Calculated properties

## LaThO2N in P3m1
DD-r2SCANH with spin-orbit coupling results
excess of the least direct gap over the band gap by DD-r2SCANH: 0.05 eV

## AlBS3 in P61
DD-r2SCANH results
excess of the least direct gap over the band gap by DD-r2SCANH: 0.41 eV

## Al3B2P3O12(PO4)2 in I-4
DD-r2SCANH results
excess of the least direct gap over the band gap by DD-r2SCANH: 0.00 eV

## K3Mg2F7 in I4/mmm
DD-r2SCANH results
excess of the least direct gap over the band gap by DD-r2SCANH: 0.19 eV

## Al2CaO6Si in P21/c
DD-r2SCANH results
excess of the least direct gap over the band gap by DD-r2SCANH: 0.00 eV

## PbAl2S4 in I422
DD-r2SCANH with spin-orbit coupling results
excess of the least direct gap over the band gap by DD-r2SCANH: 0.18 eV

## Ba3ClGaS4 in Pnma
DD-r2SCANH with spin-orbit coupling results
excess of the least direct gap over the band gap by DD-r2SCANH: 0.00 eV

## CuPS4 in C2/c
DD-r2SCANH with spin-orbit coupling results
excess of the least direct gap over the band gap by DD-r2SCANH: 0.08 eV

## ferruccite (sodium fluoborate) in Cmcm
DD-r2SCANH results
excess of the least direct gap over the band gap by DD-r2SCANH: 0.24 eV

## ordered Hf0.5Ti0.5O2 in I41/amd
DD-r2SCANH with spin-orbit coupling results
excess of the least direct gap over the band gap by DD-r2SCANH: 0.00 eV

## double perovskite BiCs2F6Na
DD-r2SCANH with spin-orbit coupling results
excess of the least direct gap over the band gap by DD-r2SCANH: 0.42 eV

## Li2O7Pd3 in P3
DD-r2SCANH with spin-orbit coupling results
excess of the least direct gap over the band gap by DD-r2SCANH: 0.03 eV

## ordered RbAlSe1.5S0.5 in P1
DD-r2SCANH with spin-orbit coupling results
excess of the least direct gap over the band gap by DD-r2SCANH: 0.04 eV

## MgHfN2 in R-3m
DD-r2SCANH with spin-orbit coupling results
excess of the least direct gap over the band gap by DD-r2SCANH: 1.21 eV

## Li2P2Si in Cc
DD-r2SCANH results
excess of the least direct gap over the band gap by DD-r2SCANH: 0.00 eV

## ISY in Pmmn
DD-r2SCANH with spin-orbit coupling results
excess of the least direct gap over the band gap by DD-r2SCANH: 0.00 eV

## LiSrScF6 in P21/c
DD-r2SCANH with spin-orbit coupling results
excess of the least direct gap over the band gap by DD-r2SCANH: 0.00 eV

## strontium metatantalate in P4/mmm
DD-r2SCANH with spin-orbit coupling results
excess of the least direct gap over the band gap by DD-r2SCANH: 0.52 eV

## monoamminelithium chloride in P21
DD-r2SCANH results
excess of the least direct gap over the band gap by DD-r2SCANH: 0.00 eV

## tin(II) oxide in Pca21
DD-r2SCANH with spin-orbit coupling results
excess of the least direct gap over the band gap by DD-r2SCANH: 0.51 eV

## KNbW2Se6 in P-62m
DD-r2SCANH with spin-orbit coupling results
excess of the least direct gap over the band gap by DD-r2SCANH: 0.00 eV

## sodium monosilicide in C2/c
DD-r2SCANH results
excess of the least direct gap over the band gap by DD-r2SCANH: 0.12 eV

## Br2ORb4 in I4/mmm
DD-r2SCANH with spin-orbit coupling results
excess of the least direct gap over the band gap by DD-r2SCANH: 0.00 eV

## molybdite (molybdic oxide)
DD-r2SCANH with spin-orbit coupling results
excess of the least direct gap over the band gap by DD-r2SCANH: 0.98 eV

## B5H2KO9 in P21/c
DD-r2SCANH results
excess of the least direct gap over the band gap by DD-r2SCANH: 0.03 eV

## palmierite-type tristrontium phosphate
DD-r2SCANH with spin-orbit coupling results
excess of the least direct gap over the band gap by DD-r2SCANH: 0.16 eV

## KCaSb in Pnma
DD-r2SCANH with spin-orbit coupling results
excess of the least direct gap over the band gap by DD-r2SCANH: 0.01 eV

## LiBi2SbO6 in R3
DD-r2SCANH with spin-orbit coupling results
excess of the least direct gap over the band gap by DD-r2SCANH: 0.19 eV

## NaTl2RhF6 in Fm-3m
DD-r2SCANH with spin-orbit coupling results
excess of the least direct gap over the band gap by DD-r2SCANH: 0.00 eV

## bismuthyl iodide in I4/mmm
DD-r2SCANH with spin-orbit coupling results
excess of the least direct gap over the band gap by DD-r2SCANH: 0.18 eV

## barium sulphate in F-43m
DD-r2SCANH with spin-orbit coupling results
excess of the least direct gap over the band gap by DD-r2SCANH: 0.00 eV

## Cu3NaS4Ti in P-43m
DD-r2SCANH with spin-orbit coupling results
excess of the least direct gap over the band gap by DD-r2SCANH: 0.44 eV